Computed values

Pd at the Σ5 (310)[001] symmetric tilt grain boundary in bcc Mo, substituting on the most compressed Mo site, one solute atom per 0.78 nm² by r2SCAN meta-GGA (remark: this method missed its lab check) => energy change on moving the solute from a substitutional site in bulk Mo to the segregation site -0.02 eV